Calculated properties

r2SCAN gives LaSi [Cmcm] (remark: the magnetic order is undecided) a net magnetic moment of 0.07 μB/atom.

r2SCAN predicts that LaNiO4 [P-1] has a shear modulus of 39 GPa and a Young's modulus of 103 GPa.

derived from the RPA on the spins' coupling (on r2SCAN+U's orbitals) gives ZrMnO3 [R3c] a lead of the best antiparallel order over parallel spins by the RPA of 24 meV per magnetic atom.

diffusion Monte Carlo on cohesion (with LDA's fixed nodes) predicts that BaTeS3 [Pnma] has a cohesive energy by diffusion Monte Carlo of 3.66 eV per atom.